DFT results

- tetragonal barium palladium phosphide (BaPd2P4) (I4/mmm): DFT (r2SCAN) interband ε2 (0.5 eV) 33, interband ε2 (0.75 eV) 18, interband ε2 (1 eV) 14, interband ε2 (1.25 eV) 15, interband ε2 (1.5 eV) 12, interband ε2 (2 eV) 11